[DFT (PBEsol)] MgHgSi2Sb4 (No. 82) (remark: doubtful: the gap is so narrow that the bands may be inverted): CBM effective mass = 0.03 m0